Simulation summary

GaMnIr2 (space group P4/mmm, tetragonal), at the lattice parameters of Ir2ZnGa; DFT-HSE06; density of electronic states g(E) within roughly 0.2 eV on either side of the Fermi level: 0.229 states/eV per atom; spin polarisation of the electronic states near the Fermi level: 48.24 %; maximum spin magnetic moment on a single atom: 4.160 μ_B
WVCN (space group Amm2, orthorhombic), at the lattice parameters of NbWCN; DFT-PBEsol (remark: doubtful); electrical resistivity at 300 K: 26.8 micro-ohm cm
AuLa2LiO2Se2 (space group P-4m2, tetragonal), (001) in-plane biaxial strain of +0.8%; r2SCAN+D3(BJ)-ATM; energy relative to the unstrained structure: 1.044 meV atom⁻¹; average in-plane normal stress (+ tensile, − compressive): 1.077 GPa
Sc2SiGeSe6 (space group R3), -1.5% biaxial strain in the (0001) plane; r2SCAN+D3(BJ); out-of-plane strain ε_⊥ for the (0001) orientation: 0.919 %
Pt2Sn2S6TeSe (space group Cm, monoclinic); PET-MAD-S 1.6 (machine-learned potential) (remark: doubtful: it includes the strain energy of another functional's geometry); formation energy per atom: -0.47 eV/atom
hexagonal close-packed Pb, initial structure: hcp; DFT-PBEsol; B_0: 48 GPa [experiment: bulk modulus 46.63 GPa (hcp, high-pressure phase, extrapolated to zero pressure, diamond anvil XRD)]
GaIn5P6 (space group P31m, trigonal); DFT-PBEsol (remark: doubtful); direction-averaged optical dielectric constant: 10.87; direction-averaged lattice contribution to the thermal conductivity at 300 K: 36.12 W/m-K; in-plane (⊥ c) lattice thermal conductivity at 300 K: 35.97 W/m-K; c-axis lattice thermal conductivity at 300 K: 36.43 W/m-K; average lattice thermal conductivity of the isotopically pure crystal at 300 K: 36.48 W/m-K; n_∞ (orientational average): 3.297
In2Al3As2Sb3 (space group R3m), -4.5% biaxial strain in the (0001) plane; r2SCANh; calculated smallest direct gap: 1.103 eV
PbCdF6 (space group R-3, rhombohedral), (0001) in-plane biaxial strain of -1.5%; DFT (LDA) (remark: without LO-TO splitting); maximum zone-center phonon frequency (no LO-TO splitting): 517 cm⁻¹
Cu2CoCaO4 (space group P4/mmm, tetragonal); optB86b-vdW; density of electronic states g(E) within roughly 0.2 eV on either side of the Fermi level: 0.704 states/eV per atom; spin polarisation of the electronic states near the Fermi level: -81.55 %; maximum spin magnetic moment on a single atom: 1.241 μ_B
Zn2Fe (space group Cmcm, orthorhombic); DFT (LDA); density of electronic states g(E) within roughly 0.2 eV on either side of the Fermi level: 0.446 states/eV per atom; spin polarisation of the electronic states near the Fermi level: -23.33 %; maximum spin magnetic moment on a single atom: 2.203 μ_B
KCsS (space group R-3m, rhombohedral); DFT-r2SCAN; mass per unit volume: 2.843 g cm⁻³; avg. NN distance r_NN: 3.242 Å; lattice parameter along the a axis: 5.465 Å; unit cell dimension c: 27.64 Å; average distance from the K site to its 4 nearest neighbors: 3.276 Å